Computed values

Within HSE06, with a core hole and no reference, lanthanum molybdenum oxide (LaMoO4) in #15 is found to have a mean O 1s BE (HSE06 with a core hole) of 528.82 eV.
Within HSE06, with a core hole and no reference, titanium tin oxide (Ti2Sn3O10) in #35 is found to have a mean O 1s BE (HSE06 with a core hole) of 526.90 eV.
Within HSE06, with a core hole and no reference, magnesium vanadium oxide (Mg4VO5) in #12 (element: O) is found to have a mean O 1s BE (HSE06 with a core hole) of 529.80 eV.
tetragonal SrSnO3 in I4/mcm was studied in HSE06, with a core hole and no reference, where its mean O 1s BE (HSE06 with a core hole) equals 526.41 eV.
Within HSE06, with a core hole and no reference, SnNb2O6 in C2/c is found to have a mean O 1s BE (HSE06 with a core hole) of 528.17 eV.
Within HSE06, with a core hole and no reference, holmium tin oxide pyrochlore is found to have a mean O 1s BE (HSE06 with a core hole) of 526.70 eV.